Si(110) slab with H atoms on the remaining surface sites, band of the P-H stretch of PH2 bonded to Si (2 modes per cell) at the reacting site after the step PH3(g) → PH2* + H* (at two bonded surface atoms (bare Si and bare Si)), simulation cell of 1.3 nm² by r²SCAN+rVV10 (remark: the product may have lower forms) → ν̃_harm of the band's lowest-wavenumber component 2381 cm⁻¹, ω_harm (highest mode of the band) 2403 cm⁻¹
amorphous SiO2 with a surface OH density of 4.1 nm⁻², band of the antisymmetric Mo-Cl stretch of Cl bonded to Mo (mixed with the skeletal bend at Mo bonded to four Cl and two O; skeletal bend at Si bonded to four O; 2 modes per cell) at the reacting site before the step O-H* + O-MoCl4* → (O)2MoCl3* + HCl (earlier: MoCl5 binds at O-H and loses Cl as HCl), simulation cell of 1.5 nm² by r²SCAN+rVV10 (remark: such values missed their lab check in r2SCAN+rVV10; one small patch, and a learned potential made the glass; less sure, as it couples to atoms that were held) → ν̃_harm of the band's lowest-wavenumber component 334 cm⁻¹, ω_harm (highest mode of the band) 345 cm⁻¹